First-principles data

At the DFT (r2SCAN) level, Ca3BN3 in P63/m shows a volumetric mass density of 2.92 g/cm³, a decomposition energy (negative if stable) of 78 meV atom⁻¹ and a cohesive energy of 5.02 eV per atom.